Computed values

O2 adsorbed on β-Si3N4(0001) with 6.0 OH and 6.0 NH per nm², coverage 0.67 per nm², intact | r2SCAN+rVV10 (remark: the surface is metastable, as it has a lower form) | closest-contact distance between adsorbate O and surface O atoms not bonded to each other: 3.00 Å | maximum adsorption-induced O–O bond length change: 0.000 Å